First-principles data

1. (0001) Ca3Mg4Y2 surface (space group No. 164), 10.2-Å-thick slab: r2SCAN+SOC (remark: doubtful) density of states within about 0.2 eV of the Fermi energy 0.981 states/eV per atom
2. Ca3Cu2Zn2P4 (space group No. 164), neutral Ca vacancy (V_Ca) (next to 6 Cu and 6 P), 33-atom supercell, referenced to the pure elements: vdW-DF3-opt2 (remark: doubtful: it includes the strain energy of another functional's geometry) formation enthalpy 3.7 eV
3. Ni5Ge (space group No. 65): v2-sregTM density of states within about 0.2 eV of the Fermi energy 0.968 states/eV per atom, spin polarization around the Fermi energy -48.51 %, maximum local spin moment 0.379 μB
4. NaBa2Ni3O6 (space group No. 69): hybrid DFT (HSE06) (remark: doubtful) calculated maximum bandgap in the neighbourhood of the Fermi energy 1.748 eV
5. Pb4SnS4Se (space group No. 5), substitutional Al impurity at the Sn site (Al_Sn), 1 out of 5: DFT (r2SCAN) unit cell dimension a 7.300 Å, cell parameter along the b axis 21.38 Å, unit-cell edge length c 4.190 Å, mean dopant-site bond length (CN = 6) 2.506 Å
6. ScTe2 (space group C2/m): optPBE-vdW density of states within about 0.4 eV of the Fermi energy 0.370 states/eV per atom
7. Zr2CuZn6, thin (0001)-oriented layer, about 11 Å thick, orientation given in the ordered crystal's axes, with silver in place of the outermost zinc: hybrid DFT (HSE06) density of states within about 0.2 eV of the Fermi energy 0.427 states/eV per atom
8. La4Ag3Cu (space group P4/mmm): DFT-PBEsol density of states within about 0.2 eV of the Fermi energy 1.103 states/eV per atom, Voigt–Reuss–Hill shear modulus 16.88 GPa, E_Hill 46.18 GPa, second-order elastic constant C11 71.75 GPa, second-order elastic constant C12 52.12 GPa, second-order elastic constant C13 51.23 GPa
9. (010) In2SnTeO8 surface (space group No. 65), 7.0-Å-thick slab: HSE12s+SOC calculated band-gap energy 3.5 eV
10. ordered SnS0.5Se1.5 (space group No. 31): PET-OMat-S+D3(BJ) (machine-learned potential) (remark: without LO-TO splitting) top zone-centre optical mode 299 1/cm
11. (110) Ti2CoPd surface (space group No. 123), 7.9-Å-thick slab: DFT (r2SCAN) (remark: doubtful) average nearest-neighbor distance ⟨d_NN⟩ 2.541 Å, geometric slab thickness excluding atomic radii 6.292 Å, minimum atomic pair distance r_min 2.434 Å
12. ordered PbS0.25Se0.75 (space group No. 44), neutral S vacancy (V_S), 32-atom supercell, referenced to the pure elements: DFT-PBEsol formation enthalpy 2.2 eV
13. LaRhPdIn2 (space group No. 129): DFT-PBEsol (remark: without LO-TO splitting) top zone-centre optical mode 216 1/cm
14. CsNaPtAs2 (space group No. 15), neutral As vacancy (V_As), 30-atom supercell: DFT (r2SCAN) average outward relaxation of the first-neighbor shell around the defect -0.032 Å, max. displacement of host atoms 0.317 Å
15. Ti5As2S (space group No. 55): DFT (r2SCAN) density of states within about 0.4 eV of the Fermi energy 0.686 states/eV per atom
16. (110) B4CO4 surface (space group No. 82), 8.1-Å-thick slab: r2SCAN+D4 calculated band-gap energy 4.7 eV